Computed values

Task: estimate the r2SCAN+rVV10 on r2SCAN geometries result for cleavage along the (100) plane of ZrN in Fm-3m (cut between atomic planes 2.29 Å apart, with Zr and N outermost on both sides) (remark: not checked against measurements).
Answer: relaxed work of separation W_sep in the 1×1 surface cell (both surfaces combined) 3.74 J/m², unrelaxed work of separation (both surfaces combined) 4.16 J/m² and rigid-block cohesive strength estimated at the separation of maximum traction in r2SCAN 31.0 GPa

Q: What does RPBE + Boltzmann transport give for Cu3Sn in P63/mmc (remark: the same calculation in r2SCAN missed its lab check)?
A: The ρ_ph along the a axis at 295 K is 8.95 μΩ cm, the phonon-limited electrical resistivity along c at 295 K is 7.65 μΩ cm and the ρ_ph,avg at 295 K (average over directions) is 8.47 μΩ cm.